Simulation summary

diamond(111):H, neutral S atom on C's site, 0.88 nm² surface cell
functional: RPBE//r2SCAN+rVV10
remark: r2SCAN+rVV10 missed its lab check; a carrier lies partly on the slab's underside; its electronic state is in doubt; the dopant has lost some of that site's bonds
segregation energy from the eighth atomic layer to the third atomic layer (negative if favourable): -2.07 eV